Computed values

orthorhombic PdKRbBr$_{4}$ (space group Pmmm), at 6 GPa | HSE06 | first-shell K bond distance (max.) 3.150 angstrom | volume change -24.28 %